DFT results

Task: estimate the HSE06 result for the (10-10) surface of Ti2TaZn6 (space group P6/mmm) (6.3 Å film).
Answer: work function 4.69 eV

Q: What does r2SCAN+D3(BJ) give for a neutral I vacancy (site 1 of 2) in KNa2ScI6 (space group R3) (30-atom cell)?
A: The net spin moment of the cell is 1 μB and the largest spin moment on one atom is 0.407 μB.

Task: estimate the r²SCAN result for the (100) surface of NbPd (space group C2/m) (4.5 Å film).
Answer: work function 4.29 eV

Q: What does r²SCAN give for the (110) surface of VCr (space group Imma) (9.4 Å film)?
A: The density of states within about 0.2 eV of the Fermi level is 0.973 states/eV per atom.

Q: What does optPBE-vdW give for Rb substituting for K in K2AuBr4 (space group P4/mmm) (1 in 8)?
A: The density of states within about 0.4 eV of the Fermi level is 0.309 states/eV per atom.

Q: What does r2SCAN+rVV10 give for a (11-20)-oriented ordered PbSe0.4Te0.6 surface (space group R-3m) (4.5 Å thick layer)?
A: The electron affinity is 3.35 eV.

Q: What does GGA-PBEsol give for Na2BaSiSe4 (space group I-42m)?
A: The energy of formation is -1.16 eV per atom.

Q: What does GGA-PBEsol give for a (10-10)-oriented Sc3Ga surface (space group P63/mmc) (10.7 Å thick layer)?
A: The work function is 3.29 eV.